According to r2SCAN, Ru2PtAl3 [Cmmm] (at 1.5 GPa) has a theoretical band gap of 0.00 eV.
At the LAK level, AgCo2Al3 [P4/mmm] shows a volume of 13.5 Å³ per atom.